Computed values

Crystal	Space group	System	Theory	Remark	Result
FeCo3Ge	Cmcm	(001) surface, 4.0 Å film	HSE06	doubtful	DOS spin polarization near E_F 22.59 %
stannite-type CZTSe	-	Rh_{Cu}, doped with 25% rhodium	PBEsol+DMFT	-	long-time d-shell moment in the paramagnet (maximum over sites) 1.354 Bohr magnetons; largest instantaneous d-shell moment m_inst 1.647 Bohr magnetons
Co5Ga3	Cmmm	In substituting for Ga (8-fold site), 1 in 12	MACE-MPA-0 (machine-learned potential)	-	ΔE_sub 1.28 eV
orthorhombic Pd13Cu3	Amm2	C_{i} (q = 0), 32 atoms/cell	r2SCAN	-	mean density of states in a window of roughly ±0.4 eV centred on E_F 1.107 states/eV per atom
Ir7Pt	Fm-3m	neutral Ir vacancy (next to 10 Ir and 2 Pt), 32-atom cell	PBEsol	-	mean density of states in a window of roughly ±0.4 eV centred on E_F 1.061 states/eV per atom
monoclinic Ba3ZnInGe2	C2/c	-	r2SCAN	-	theoretical bandgap energy 0.00 eV
CaHI	P4/nmm	sheet, 3 layers	PBEsol+D3(BJ)	-	IP 6.34 eV
rhombohedral ordered MgSe0.5Te0.5	R3m	(11-20) surface plane, film thickness 19.7 Å	r2SCAN	-	IP 5.95 eV